When InGaB2N4 in Amm2 is calculated with vdW-DF-C09, the electron effective mass m* is 0.28 m₀.